interstitial O near the interface of Al2O3 on cation-terminated In0.5Ga0.5As(001), 0.8 Å into the In0.5Ga0.5As from interface 2, the lower cation-terminated (001) face of In0.5Ga0.5As against Al2O3, bonded to 1 As + 1 In at charge 0, bonded to 1 Ga + 2 In at charge -2
functional: HSE
remark: one site in one model; shallow levels aren't counted
q (E_VBM ≤ E_F ≤ E_CBM, In0.5Ga0.5As): 0.00 e